Simulation summary

With PBEsol on HSE06 geometries, we obtain for N at the O position (NO) in wurtzite ZnO in P6$_3$mc (charge 0, spin 1/2, about Cs symmetry, nucleus: Zn with 1 N at 1.96 Å and 3 O at 1.97 to 1.99 Å, 1.96 Å from the atom with the most spin) (remark: its structure isn't quite that of the measured centre) a ⁶⁷Zn electric quadrupole coupling e²qQ/h of -7.89 MHz and a Voronoi spin population of the atom of 0.036 electrons.

With HSE06, we obtain for the vacancy-H pair (V$_{Ga}$–H$_{i}$) in monoclinic ZnGaInO$_4$ in P2/m (Ga and Zn ordered in rows, charge -1, spin 1/2, about C1 symmetry, nucleus: Zn with 4 O at 1.96 to 2.00 Å, 2.0 Å from the atom with the most spin) (remark: this charge is never the stable one) a ⁶⁷Zn electric quadrupole coupling e²qQ/h of 10.7 MHz, a η$_Q$ of 0.58, a Voronoi spin population of the atom of 0.002 electrons, a spin-up minus spin-down s occupation in the atom's PAW sphere of -0.004 electrons, a net p-electron spin within the atom's projector augmented-wave sphere of -0.005 electrons and a d-projected spin magnetization within the atom's PAW sphere of 0.011 electrons.